First-principles data

LC-ωPBE-D3(BJ)/SMD//B3LYP-D4 with no outer waters run on aqueous conversion of [Si(C6H4O2)2(OH)]⁻ (trigonal bipyramidal, singlet, ligand bound by 4 phenolic O) to [Si(C6H4O2)(C6H5O2)(OH)2]⁻ (trigonal bipyramidal, singlet, ligand bound by 3 phenolic O, protonated at phenolic O), balanced by liquid water; ligand, in any protonation state: catecholate (remark: not checked against measurements) finished: standard Gibbs free energy change at 25 °C = 31.6 kJ mol⁻¹
ωB97M-V/SMD//B3LYP-D4 run on Si-N bond breaking by H2O (aqueous, Si3N4 cluster model Si(NH₂)₃-NHSiF₃), associative mechanism in pure water, 3 extra explicit H2O, alternative to the lowest-energy path found (remark: this method missed its lab check; ωB97M-V's Si-N barriers are far below those from measured etch rates) finished: ΔG‡(25 °C, largest rise from reactants or any earlier minimum) = 90.7 kJ mol⁻¹
ωB97M-V/C-PCM//B3LYP-D4 run on the aqueous cleavage of the Si-N bond of Si(OH)2-NH in the ring Si(OH)2NH(SiH2NH) (a cluster model of silicon nitride) by H3PO4, 3 further explicit waters, etchant at 1 mol/L, associative path (remark: this method missed its lab check) finished: relative Gibbs energy of the pre-reactive complex (25 °C, separated reactants as zero) = 3.5 kJ mol⁻¹, ΔG(separated reactants → intermediate adduct) at 25 °C = -48.7 kJ mol⁻¹, free energy of the second transition state (Si–N bond breaking) relative to the isolated reactants at 25 °C = -51.8 kJ mol⁻¹, relative free energy of the product complex (PC) at 25 °C, with the sum of the isolated reactants set to zero = -119.6 kJ mol⁻¹
r²SCAN ΔSCF on HSE06 geometries run on atomistic model 2 of SiO₂ on the basal planes of 4H-SiC, Si atom (bonded to 1 H at 1.47 Å and 3 C at 1.88 to 1.89 Å; 0.8 Å into the 4H-SiC from the interface at the Si face (0001) of 4H-SiC) in a stack (remark: atoms' shifts narrowly missed their lab check; one small model of the interface; the frozen core made Si's shifts 12% too large in test molecules) finished: Si 2p BE shift (reference: mean peak position inside the 4H-SiC) = -0.23 eV
r2SCAN run on Rh (Fm-3m), under a constant hydrostatic tension of 2 GPa, in shear on (111) along [11-2], other stresses relaxed, stress and strain counted from the hydrostatic state finished: τ_true at shear strain γ = 1.4% = 1.94 GPa, τ_true at shear strain γ = 3.5% = 4.66 GPa, τ_true at shear strain γ = 7% = 8.48 GPa, τ_true at shear strain γ = 10.5% = 11.1 GPa, τ_true at shear strain γ = 12.2% = 11.8 GPa, τ_true at shear strain γ = 14% = 12.1 GPa
HSE06 ΔSCF on r²SCAN geometries run on amorphous In-Zn-O with In:Zn = 1:3, Zn atom (with a share of the trapped electrons; neighbours O at 2.00, 2.01 and 2.28 Å; nearest metal Zn at 2.59 Å; 1.69 Å from the defect) at an O vacancy (charge 0; the missing O was bonded to 1 In and 3 Zn; nearest metals Zn at 1.7 Å, Zn at 1.9 Å, In at 2.2 Å, Zn at 2.4 Å and Zn at 3.1 Å) (remark: not checked against measurements; a learned potential made the glass; it may ionize in a larger cell) finished: Zn 2p BE shift vs. mean Zn BE of the defect-free film = -0.13 eV
r²SCAN+rVV10 run on pristine W(110), reaction [C8H20NSi]* + Hf(NMe2)4 → NMe2* + [C8H20NSi]Hf(NMe2)3* (Hf(NMe2)4 = tetrakis(dimethylamido)hafnium) at a full inhibitor layer of butyl(dimethylamino)dimethylsilane (bound by SiMe2(nBu)(NMe2) → SiC8H20N* + ½ H2; 2.0 per nm²), less one molecule per cell,, simulation cell cross-section 1.48 nm² (remark: an unconfirmed saddle) finished: reacting Hf-N distance at the transition state (shorter of two) = 2.42 Å, larger reactive Hf-N separation at the transition state = 2.87 Å, TS bond length of the reacting N–W pair = 2.36 Å
harmonic transition-state theory on rev-vdW-DF2 run on reaction Ir(cyclo[CCH2CH2CHCHCH2CH2CH])(MeCp)* → Ir(MeCp)* + cyclo[CCH2CH2CHCHCH2CH2CH]* on Ir(111) (remark: this method missed its lab check on barriers; only an estimate, as no saddle converged) finished: base-10 logarithm of the forward reaction rate constant in s⁻¹ at 200 °C = -4.5, base-10 logarithm of the forward reaction rate constant in s⁻¹ at 300 °C = -1.2, base-10 logarithm of the forward reaction rate constant in s⁻¹ at 400 °C = 1.1, log10 of the reverse reaction rate per site in s⁻¹ at unit coverages and 300 °C = -2.5
HSE06 run on InGaZnO₄ (IGZO) (P2/m), Mgᵢ migration, with its cations ordered, path: the lowest for long-range travel along one line, charge +2 (remark: not checked against measurements) finished: lowest principal value of the migration dipole tensor, P_saddle − ⟨P_ground⟩ with the ground state averaged over its orientations (positive when it dilates the lattice) = -6.7 eV, intermediate principal component of the activation elastic dipole, saddle point minus orientation-averaged ground state (positive if it expands the crystal) = -0.1 eV, largest principal value of the saddle-point elastic dipole tensor relative to the orientationally averaged ground-state dipole tensor (positive for lattice expansion) = 6.2 eV
transition-state theory on r²SCAN+rVV10 run on amorphous phase of Hf₂Si₂O₅N₂, reaction Hf-N + NH3 → Hf-NH2 + H-N of one molecule with one Hf-N bond, at one 2.01 Å bond picked for a low transition state and for a low product, with the attacked Hf bonded to 4 O and 2 N, and the leaving N to 2 Si and 1 Hf at angles of 121° and 138° to the bond (remark: not checked against measurements; a learned potential made the glass; other bonds change too; the search is unsure in glasses with a metal; rough, as the saddle's unstable mode wasn't resolved; the attacked bond doesn't fully break; a higher saddle may lie on the way; no tunnelling or back reaction) finished: log10 of the reaction rate per bond in s⁻¹ at 400 °C, in equilibrium with the gas at 1 bar = 4.3, log10 of the reaction rate per bond in s⁻¹ at 900 °C, in equilibrium with the gas at 1 bar = 5.6
B2GP-PLYP-D3(BJ)//ωB97X-D3(BJ) run on the gas-phase ion-pair formation e⁻ + MnF4 → MnF3⁺ + F⁻ + e⁻ (remark: not checked against measurements) finished: thermochemical threshold Eth(0 K) = 10.66 eV
r²SCAN with spin–orbit coupling + Boltzmann transport run on ReBe2 (P63/mmc) (remark: the same calculation in r2SCAN missed its lab check) finished: phonon-limited electrical resistivity along a at 373 K = 25.2 μΩ cm, ρc(373 K), phonon-limited = 17.8 μΩ cm, direction-averaged phonon-limited resistivity at 373 K = 22.1 μΩ cm